DFT results

At the DFT-r2SCAN level, C4Nb5Ti (R-3m) shows a formation energy of -0.70 eV per atom.